Within optB86b-vdW, tetragonal HfTaSe [P4/nmm] is found to have a volume of 19.7 Å³/atom.

Within DFT-r2SCAN, Ni2Co3O8 [C2/m] is found to have a volume of 9.2 Å³/atom.